Calculated properties

Task: estimate the PBEsol result for Y3BO [C2/m].
Answer: theoretical density 5.05 g/cc, signed distance to the hull of all other phases (positive above) 155 meV atom⁻¹ and DOS at the Fermi level 0.93 per eV per atom